{"compound": "Ir-Rh-Cu compound Ir2Rh2Cu", "space_group": "Cm", "method": "r²SCAN+D3(BJ)", "atomic volume [Å³ per atom]": 13.4}
{"compound": "Ag2GeHgSe3Te", "space_group": "Cm", "system": "at 1 GPa", "method": "HSE12", "theoretical E_g^dir [eV]": 0.785}
{"compound": "BiCa4Cl2P", "space_group": "P2/m", "method": "DFT-r2SCAN", "enthalpy of formation [eV/atom]": -1.73}
{"compound": "Ba2C4CaMgO12", "space_group": "Pm", "method": "DFT-r2SCAN", "conduction-band effective mass [m0]": 1.62}
{"compound": "FH2Na3", "space_group": "P-3m1", "method": "DFT-r2SCAN", "crystallographic density D_x [g/cm3]": 1.901, "avg. NN distance r_NN [angstrom]": 2.350, "a [angstrom]": 3.333, "lattice parameter c [angstrom]": 8.168, "mean Na-site bond distance (CN = 6) [angstrom]": 2.358}
{"compound": "AlGePt2Sr", "space_group": "I-4m2", "method": "DFT-r2SCAN", "enthalpy of formation [eV/atom]": -0.92}
{"compound": "Zr-Ti-Ru compound ZrTi2Ru3", "space_group": "P4/mmm", "method": "DFT-PBEsol", "lowest Γ-point phonon frequency excluding acoustic modes (imaginary reported as negative) [cm^-1]": 99.90, "basal-plane resistivity due to electron-phonon scattering at 300 K [μΩ·cm]": 6.821, "c-axis ρ_e-ph at 300 K [μΩ·cm]": 8.094, "dimensionless electron–phonon coupling λ_el-ph": 0.168, "electron mean free path at 300 K [nm]": 26.28}
{"compound": "ordered CdSnAs0.5P1.5", "space_group": "C2", "method": "DFT (LDA)", "atomic volume [Å³ per atom]": 25.0}
{"compound": "Ni-Pt-Cu-Ga compound NiPt2Cu2Ga", "space_group": "P2/m", "method": "HSEsol", "density of electronic states g(E) within roughly 0.4 eV on either side of the Fermi level [states/eV per atom]": 0.283, "formation energy referenced to the Cmmm phases of Ni3Cu2Ga and Pt3Cu2Ga [meV atom⁻¹]": -25.52}
{"compound": "ZrAu2In", "space_group": "Pmmm", "system": "on the lattice of ZrIr2In", "method": "DFT-PBEsol", "density of electronic states g(E) within roughly 0.2 eV on either side of the Fermi level [states/eV per atom]": 0.541, "mean Fermi velocity ⟨v_F⟩ [10⁵ m/s]": 5.568, "free-carrier plasma energy averaged over all directions [eV]": 5.951, "⟨ρλ⟩ (orientational average) [10⁻¹⁶ Ω m²]": 9.413}
{"compound": "KLiTe (potassium lithium telluride)", "space_group": "Pnma", "method": "DFT-r2SCAN", "theoretical band gap E_g [eV]": 3.19}
{"compound": "CmCo2", "space_group": "Fd-3m", "method": "DFT-PBEsol", "remark": "not the ground state", "elastic stiffness coefficient c44 [GPa]": 32.82, "maximum local spin moment [μB]": 6.359, "ν_H": 0.362, "longitudinal sound velocity v_l (polycrystalline) [km s⁻¹]": 3.303, "polycrystalline transverse sound velocity [km s⁻¹]": 1.535, "elastic Debye temperature θ_D [K]": 211.8}
{"compound": "Mg-Pt-Ni compound MgPt2Ni", "space_group": "Cmmm", "system": "+4.5% shear strain between [010] and [100]", "method": "DFT-HSE06", "density of electronic states g(E) within roughly 0.2 eV on either side of the Fermi level [states/eV per atom]": 0.252, "spin polarisation near the Fermi level [%]": -24.02, "maximum local spin moment [μB]": 1.476}
{"compound": "TiTa2Nb3", "space_group": "P4/mmm", "method": "WC", "density of electronic states g(E) within roughly 0.2 eV on either side of the Fermi level [states/eV per atom]": 1.688}
{"compound": "ordered In0.5Al0.5P0.25As0.75", "space_group": "P-4m2", "system": "+2% biaxial strain in the (110) plane", "method": "rev-vdW-DF2", "remark": "without LO-TO splitting", "highest Γ-point phonon frequency [cm^-1]": 359}
{"compound": "RuNi2Ge3 (ruthenium nickel germanide)", "space_group": "P4/mmm", "method": "DFT-PBEsol", "remark": "without LO-TO splitting", "highest Γ-point phonon frequency [cm^-1]": 246}
{"compound": "SnPtSSe3", "space_group": "P3m1", "method": "rVV10", "density of electronic states g(E) within roughly 0.2 eV on either side of the Fermi level [states/eV per atom]": 0.170}
{"compound": "TaPd5", "space_group": "Cmmm", "method": "DFT-PBEsol", "enthalpy of formation [eV/atom]": -0.42}
{"compound": "tristrontium aluminate", "space_group": "I4/mmm", "method": "TM", "atomic volume [Å³ per atom]": 12.9}
{"compound": "Mn-Zn-Ga-Pb compound Mn4Zn3GaPb4", "space_group": "Amm2", "method": "DFT-r2SCAN", "remark": "not the ground state; without LO-TO splitting", "highest Γ-point phonon frequency [cm^-1]": 211}
{"compound": "ordered Sn0.375Ge0.25Si0.375", "space_group": "P3m1", "method": "GFN1-xTB (tight binding)", "atomic volume [Å³ per atom]": 26.3}
{"compound": "BaMgAl2Si", "space_group": "Imm2", "method": "DFT-PBEsol", "enthalpy of formation [eV/atom]": -0.28}
{"compound": "ZrTaAlC (zirconium tantalum aluminum carbide)", "space_group": "P-6m2", "method": "SCAN+rVV10", "enthalpy of formation [eV/atom]": -0.67}
{"compound": "AsK3O9Ta2", "space_group": "P-3m1", "method": "GW (G0W0@HSE06)", "theoretical E_g^dir [eV]": 4.977}
{"compound": "Mg3V2O8", "space_group": "Cmce", "system": "+1.5% biaxial strain in the (100) plane", "method": "DFT-r2SCAN", "static dielectric constant": 9.3, "measured": "unstrained Mg3V2O8 (orthorhombic, Cmce): static permittivity = 9.1 (ceramic, at microwave frequency)"}
{"compound": "TiAgSn", "space_group": "F-43m", "method": "PET-OMat-S (machine-learned potential)", "remark": "not the ground state", "longitudinal sound velocity v_l (polycrystalline) [km s⁻¹]": 3.976, "polycrystalline transverse sound velocity [km s⁻¹]": 1.834, "elastic Debye temperature θ_D [K]": 221.5}
{"compound": "YAgOS", "space_group": "R-3m", "method": "DFT-r2SCAN", "enthalpy of formation [eV/atom]": -2.20}
{"compound": "ScPdCuNi3", "space_group": "R3m", "method": "DFT-r2SCAN", "enthalpy of formation [eV/atom]": -0.35}
{"compound": "LaYTl2Te3S", "space_group": "Pm", "method": "DFT-PBEsol", "remark": "without LO-TO splitting", "highest Γ-point phonon frequency [cm^-1]": 216}
{"compound": "Zr-V-Cr compound Zr2VCr", "space_group": "R-3m", "system": "on the lattice of Zr2VMo", "method": "PBEsol+DMFT", "largest long-lived d-shell local moment in the paramagnetic state [μB]": 2.286, "largest instantaneous d-shell magnetic moment [μB]": 2.896}
{"compound": "Rh-Cu-Al compound Rh2CuAl3", "space_group": "P3m1", "method": "rMS-RPBEl", "atomic volume [Å³ per atom]": 14.2}
{"compound": "Ba-Zn compound Ba2Zn", "space_group": "I4/mcm", "method": "DFT-r2SCAN", "remark": "without LO-TO splitting", "highest Γ-point phonon frequency [cm^-1]": 97}